Calculated properties

triclinic Hg1 Mg3 S2 Se4 Zn2 (space group P1, No. 1) was studied in LDA, where its mixing enthalpy with respect to Imm2 Mg2ZnSSe2 and Imm2 Hg2ZnSSe2 equals -4.033 meV/atom.